Formula, Symmetry, System, Theory, Remark, Result
In3Ga5Sb8, "P-4m2, #115", "substitutional zinc on the indium site (Zn_{In}) (site 2 of 2), sublattice concentration 1/6", PBEsol, -, calculated gap between filled and empty levels 0.000 eV
huntite-type LaFe3B4O12, -, "neutral oxygen vacancy (V_{O}) (site 2 of 3), 40-atom supercell, referenced to the pure elements", HSE06, not the ground state; doubtful: it includes the strain energy of another functional's geometry, defect formation energy 4.65 eV
HfZrNbN3, "P-6m2, #187", "neutral nitrogen vacancy (V_{N}) (next to 3 Nb and 3 Zr), 48 atoms per supercell", r²SCAN+SOC, -, density of states within about 0.4 eV of the Fermi level 0.285 states/eV per atom
Sc4IrBi2, "I4/mcm, #140", -, r2SCAN, -, lattice constant a 11.09 Å; lattice constant c 5.577 Å; density 7.653 g/cm³; mean distance to the nearest neighbour 2.827 Å; shortest distance between two atoms 2.740 Å
Ca3Nb3Ir6AlZn2, "F222, #22", -, r²SCAN+SOC, -, volume 19.1 Å³ per atom
TlTaSe3, Pnma, "(001) surface, 14.7 Å film", r²SCAN+D3(BJ)-ATM, -, ionization potential 5.31 eV
Cs2BaI4, C2/m, "(010) surface, 10.1 Å film", HSE06, -, ionization potential 6.49 eV
V4AuC2S, P-6m2, "neutral S vacancy, 32-atom cell", HSE06, -, density of states within about 0.4 eV of the Fermi level 0.470 states/eV per atom
MgAg3In3, R-3, "(10-11) surface, 12.7 Å film", r²SCAN+SOC, -, calculated band gap 0.00 eV
NbFeIrAl(110), "F-43m, #216", 4.3 Å thick film, HISS, doubtful: it includes the strain energy of another functional's geometry, surface energy 1.88 J/m²
SnGeSi, "Imma, #74", -, PBEsol, -, density of states within about 0.2 eV of the Fermi level 0.074 states/eV per atom
Hg3ZnSe2Te2, R3m, "(11-20) surface, 8.8 Å film", HISS, -, calculated smallest direct gap 1.764 eV
PdS(101), "P4_2/mmc, #131", 15.1 Å thick film, r²SCAN+rVV10, -, surface energy 0.92 J/m²
Mg3Pd4Al2(11-20), "P-3m1, #164", 8.7 Å thick film, r²SCAN+rVV10, -, work function 4.28 eV
Mg4RhAu2Ag, "R-3m, #166", "neutral magnesium vacancy (V_{Mg}) (next to 1 Ag, 4 Au, 6 Mg and 3 Rh), 32 atoms per supercell", PBEsol, -, density of states within about 0.4 eV of the Fermi level 0.355 states/eV per atom
In2PSb, "C2, #5", -, PBEsol, -, bulk modulus 53 GPa
Ba3Au, "Cmcm, #63", "neutral hydrogen interstitial (H_{i}), Au-rich limit, 24-atom supercell", r2SCAN, -, defect formation energy -0.89 eV
ZnCdHg4Se2Te4, "C2, #5", -, PBEsol, doubtful: it relaxed to a cell whose proportions differ from the given one's by over 8%, energy of formation -0.19 eV per atom
Ta2Nb4C3, "Cm, #8", "neutral niobium vacancy (V_{Nb}) (site 3 of 4), 27 atoms per supercell", HSE06, -, density of states within about 0.4 eV of the Fermi level 0.332 states/eV per atom
Au4In2Sb(0001), "R-3m, #166", 13.2 Å thick film, HSE06, -, density of states within about 0.2 eV of the Fermi level 0.305 states/eV per atom
ZrTiSnSe6, P3m1, "Ga substituting for Sn, 1 in 4", rev-vdW-DF2, -, density of states within about 0.4 eV of the Fermi level 0.336 states/eV per atom
La2SnPbO2, "P4mm, #99", -, HSE06, -, energy of mixing from LaSnO and LaPbO in the P4/nmm structure 2.440 meV/atom
Pt5Ni7(001), "C2/m, #12", 5.5 Å thick film, HSE06, "doubtful: the cells may be in different spin or electronic states, so their differences needn't come from the stated change", net moment 0.82 μB per atom
In2S3, "Cm, #8", "nanosheet, 1-layer slab", rVV10, -, cleavage energy 0.36 J/m²